{"formula": "BaNPt", "sg": "Cmcm, orthorhombic", "xc": "r²SCAN+rVV10", "formation energy [eV/atom]": -0.6}
{"formula": "Cr3S4V", "sg": "P-1, triclinic", "xc": "r2SCAN", "formation energy [eV/atom]": -1.0}